Relaxed structures from a DFT study of B at the Σ17 (410)[001] symmetric tilt grain boundary in fcc Cu

They can include metastable forms and reference structures, such as a clean host or a free molecule. Learned potentials proposed many of the starting structures, and made any amorphous part.

A slab (Cu161), relaxed in r2SCAN with the first 27 atoms held:
161
Lattice="5.3635 -7.3714 0 5.3635 7.3714 0 0 0 35.94" pbc="T T F"
Cu 3.577 -2.036 16.774
Cu 7.152 -2.036 16.774
Cu 5.364 5.335 16.774
Cu 1.789 -0.191 17.088
Cu 5.364 -0.191 17.088
Cu 8.94 -0.191 17.088
Cu 5.364 -5.777 17.466
Cu 3.577 1.594 17.466
Cu 7.152 1.594 17.466
Cu 3.577 -4.198 18.611
Cu 7.152 -4.198 18.611
Cu 1.789 -2.352 18.621
Cu 5.364 -2.352 18.621
Cu 8.94 -2.352 18.621
Cu 3.577 -0.542 18.62
Cu 7.152 -0.542 18.62
Cu 5.364 3.173 18.611
Cu 5.364 6.829 18.62
Cu 5.364 -5.769 19.77
Cu 3.577 1.602 19.77
Cu 7.152 1.602 19.77
Cu 1.789 -0.186 20.148
Cu 5.364 -0.186 20.148
Cu 8.94 -0.186 20.148
Cu 3.577 -2.028 20.471
Cu 7.152 -2.028 20.471
Cu 5.364 5.343 20.471
Cu 5.368 -6.67 6.504
Cu 3.59 0.702 6.505
Cu 7.161 0.727 6.486
Cu 5.365 2.404 6.878
Cu 8.957 2.405 6.879
Cu 5.361 -3.229 7.281
Cu 3.597 4.142 7.281
Cu 7.16 4.118 7.259
Cu 3.567 -1.511 7.623
Cu 7.162 -1.507 7.642
Cu 5.392 5.861 7.625
Cu 5.367 0.198 8.042
Cu 8.955 0.198 8.043
Cu 1.797 0.215 8.054
Cu 5.411 -5.383 8.514
Cu 3.546 1.989 8.514
Cu 7.161 1.978 8.544
Cu 7.16 -3.66 8.914
Cu 3.591 -3.644 8.95
Cu 5.367 3.728 8.949
Cu 1.8 -1.921 9.372
Cu 5.378 -1.915 9.369
Cu 8.945 -1.915 9.368
Cu 3.584 -0.189 9.808
Cu 7.16 -0.182 9.81
Cu 5.374 7.182 9.808
Cu 1.797 1.541 10.245
Cu 5.365 1.539 10.249
Cu 8.957 1.539 10.249
Cu 5.381 -4.101 10.675
Cu 3.579 3.271 10.674
Cu 7.161 3.271 10.679
Cu 3.588 -2.368 11.108
Cu 7.161 -2.368 11.108
Cu 5.371 5.004 11.108
Cu 1.796 -0.634 11.543
Cu 5.374 -0.633 11.539
Cu 8.946 -0.631 11.541
Cu 5.373 -6.268 11.993
Cu 3.58 1.103 11.993
Cu 7.159 1.107 11.995
Cu 3.584 -4.537 12.42
Cu 7.158 -4.537 12.425
Cu 5.368 2.835 12.42
Cu 5.37 -2.81 12.839
Cu 3.581 4.562 12.839
Cu 7.157 4.561 12.84
Cu 3.581 -1.079 13.272
Cu 7.155 -1.079 13.274
Cu 5.367 6.292 13.272
Cu 1.791 0.662 13.719
Cu 5.366 0.664 13.716
Cu 8.944 0.663 13.715
Cu 5.367 -4.958 14.173
Cu 3.579 2.413 14.172
Cu 7.155 2.415 14.174
Cu 3.579 -3.239 14.59
Cu 7.154 -3.238 14.59
Cu 5.365 4.132 14.589
Cu 1.79 -1.538 15.006
Cu 5.366 -1.537 15.007
Cu 8.942 -1.538 15.007
Cu 5.365 -7.164 15.417
Cu 3.578 0.206 15.418
Cu 7.153 0.208 15.416
Cu 1.79 2.018 15.879
Cu 5.366 2.018 15.878
Cu 8.941 2.018 15.879
Cu 5.365 -3.648 16.419
Cu 3.577 3.723 16.419
Cu 7.152 3.724 16.421
Cu 5.364 -3.642 20.82
Cu 3.576 3.729 20.82
Cu 7.152 3.73 20.82
Cu 1.789 2.025 21.354
Cu 5.365 2.025 21.355
Cu 8.94 2.025 21.355
Cu 5.365 -7.159 21.819
Cu 3.576 0.213 21.819
Cu 7.153 0.213 21.819
Cu 1.789 -1.532 22.236
Cu 5.364 -1.532 22.236
Cu 8.94 -1.532 22.236
Cu 3.576 -3.234 22.648
Cu 7.152 -3.233 22.648
Cu 5.364 4.138 22.647
Cu 5.365 -4.95 23.063
Cu 3.577 2.421 23.063
Cu 7.153 2.421 23.062
Cu 1.79 0.673 23.513
Cu 5.366 0.674 23.514
Cu 8.942 0.674 23.514
Cu 3.579 -1.072 23.967
Cu 7.155 -1.072 23.967
Cu 5.367 6.299 23.967
Cu 5.368 -2.804 24.403
Cu 3.58 4.567 24.403
Cu 7.156 4.567 24.403
Cu 3.581 -4.525 24.815
Cu 7.157 -4.525 24.815
Cu 5.369 2.846 24.815
Cu 5.369 -6.253 25.242
Cu 3.581 1.119 25.242
Cu 7.157 1.119 25.242
Cu 1.794 -0.624 25.691
Cu 5.37 -0.624 25.691
Cu 8.945 -0.624 25.691
Cu 3.582 -2.361 26.14
Cu 7.158 -2.36 26.14
Cu 5.37 5.011 26.14
Cu 5.37 -4.079 26.572
Cu 3.582 3.293 26.572
Cu 7.158 3.293 26.572
Cu 1.793 1.575 26.98
Cu 5.369 1.575 26.98
Cu 8.945 1.575 26.98
Cu 3.581 -0.177 27.396
Cu 7.157 -0.177 27.396
Cu 5.369 7.194 27.396
Cu 1.793 -1.97 27.902
Cu 5.369 -1.97 27.903
Cu 8.944 -1.97 27.902
Cu 3.582 -3.678 28.322
Cu 7.158 -3.678 28.323
Cu 5.369 3.693 28.322
Cu 5.369 -5.403 28.678
Cu 3.581 1.969 28.678
Cu 7.157 1.969 28.678
Cu 1.794 0.255 29.067
Cu 5.37 0.255 29.067
Cu 8.945 0.255 29.067
Cu 3.581 -1.431 29.455
Cu 7.157 -1.431 29.456
Cu 5.369 5.941 29.455
